Calculated properties

DFT-LDA predicts that HfZrTiNi₄As₂P₂ (space group Pm, No. 6) (remark: doubtful: it includes the strain energy of another functional's geometry) has an enthalpy of mixing ΔH_mix from the Pm end members HfZrTiNi₄As₄ and HfZrTiNi₄P₄ of -19.02 meV per atom.